Simulation summary

As4 Ru7 Sc4 Si2 [I4/mmm]
functional: DFT (r2SCAN)
total magnetic moment per atom: 0.00 μB per atom

Al2 Eu1 Lu2 Zn1 [I4/mmm]
functional: DFT (r2SCAN)
total magnetic moment per atom: 0.00 μB per atom

N5 Ta4 V1 [P6_3/mmc]
functional: DFT (r2SCAN)
total magnetic moment per atom: 0.00 μB per atom

Ag2 Cs1 Cu1 Se3 [P4_2/mmc]
functional: r2SCAN+rVV10
total magnetic moment per atom: 0.00 μB per atom

Ge1 K1 La1 Se4 [P2_1]
functional: DFT (r2SCAN)
total magnetic moment per atom: 0.00 μB per atom

Cs1 F5 Tl4 [I4]
functional: HSEsol
total magnetic moment per atom: 0.00 μB per atom

TmBi2O4I [P4/mmm]
functional: DFT (PBE)
remark: 4f moments left out
total magnetic moment per atom: 0.00 μB per atom

As2 F12 S4 [P-1]
functional: r2SCAN+D4
total magnetic moment per atom: 0.00 μB per atom

NaTaF4 [P21/c]
functional: r2SCAN+rVV10
total magnetic moment per atom: 0.00 μB per atom

Dy2 O2 Sb1 [I4/mmm]
functional: DFT (r2SCAN)
remark: 4f moments left out
total magnetic moment per atom: 0.00 μB per atom

Ca1 Ga1 Zn1 [P6_3/mmc]
functional: DFT (r2SCAN)
total magnetic moment per atom: 0.00 μB per atom

Ca4 In1 S4 Zn1 [I4/mmm]
functional: r2SCAN+rVV10
total magnetic moment per atom: 0.00 μB per atom

LaFeO3 [I4/mcm]
functional: r2SCAN+U
total magnetic moment per atom: 0.00 μB per atom
expt.: LaFeO3 (orthorhombic perovskite, Pnma): saturation moment per atom 0.0088 μB (single crystal, in a saturating field, weak ferromagnetic moment of canted antiferromagnet, bulk)

MnFeGe [P4/nmm]
functional: DFT (r2SCAN)
total magnetic moment per atom: 1.83 μB per atom

P1 W3 [I-4]
functional: DFT (r2SCAN)
total magnetic moment per atom: 0.00 μB per atom

Al1 Co3 Ti2 [P6_3/mmc]
functional: DFT (r2SCAN)
total magnetic moment per atom: 0.27 μB per atom

In2 S4 Zn1 [C2/c]
functional: DFT (PBE)
total magnetic moment per atom: 0.00 μB per atom

Ag1 I1 Te2 [P2_1/c]
functional: r2SCAN+D3
total magnetic moment per atom: 0.00 μB per atom

F3 Hg1 Tl1 [Pnma]
functional: DFT (r2SCAN)
total magnetic moment per atom: 0.00 μB per atom

HgPt2I6 [C2/c]
functional: r2SCAN+rVV10
total magnetic moment per atom: 0.00 μB per atom

RbSrAlF6 [F-43m]
functional: DFT (r2SCAN)
total magnetic moment per atom: 0.00 μB per atom

C5 Sc2 Ta3 [R-3m]
functional: DFT (PBE)
total magnetic moment per atom: 0.00 μB per atom

Pb2VCl6 [Fm-3m]
functional: DFT (PBE)
total magnetic moment per atom: 0.00 μB per atom

Ca4 Cd1 S4 Zn1 [I4/mmm]
functional: r2SCAN+rVV10
total magnetic moment per atom: 0.00 μB per atom

Cs2KInH6 [Fm-3m]
functional: DFT (r2SCAN)
total magnetic moment per atom: 0.00 μB per atom

Fe7Zn [Im-3m]
functional: DFT (r2SCAN)
total magnetic moment per atom: 2.24 μB per atom

C1 Cl4 F4 Si1 [P-43m]
functional: r2SCAN+rVV10
total magnetic moment per atom: 0.00 μB per atom

As1 Cu1 Mg1 [P4/nmm]
functional: r2SCAN+rVV10
total magnetic moment per atom: 0.00 μB per atom

CoF3 [Ibam]
functional: r2SCAN+U
total magnetic moment per atom: 0.00 μB per atom

N3 Ta1 Th1 [Pm-3m]
functional: DFT (r2SCAN)
total magnetic moment per atom: 0.00 μB per atom

Rb2K2BeP2 [R-3m]
functional: HSEsol
total magnetic moment per atom: 0.00 μB per atom

Ca1 F6 Ni1 [R-3]
functional: r2SCAN+U
total magnetic moment per atom: 0.00 μB per atom